monoclinic Mn<sub>5</sub>Sr<sub>3</sub>As<sub>4</sub>Se<sub>2</sub> (Cm, no. 8); r2SCAN+rVV10; calculated least direct gap: 1.16 eV
tetragonal Mg<sub>4</sub>Sb<sub>2</sub>S (I-4m2, no. 119); hybrid DFT (HSE06); calculated least direct gap: 1.89 eV
glaserite-type Rb3Lu(PO4)2; hybrid DFT (HSE06); calculated least direct gap: 6.72 eV
orthorhombic SnCsI<sub>3</sub> (Pnma, no. 62); hybrid DFT (HSE06); calculated least direct gap: 1.07 eV
cubic AuCs (Pm-3m, no. 221); hybrid DFT (HSE06); calculated least direct gap: 1.63 eV; calculated band gap with spin-orbit coupling: 1.05 eV [experiment: optical gap 2.6 eV (CsCl type, 298 K)]
Bi2TcO5 (C2/c); hybrid DFT (HSE06); calculated least direct gap: 2.44 eV; density: 9.05 g/cm³
SrZr(BO3)2 (R-3); hybrid DFT (HSE06); calculated least direct gap: 6.52 eV
CsCr2F6 (F222); r2SCAN+U; calculated least direct gap: 1.47 eV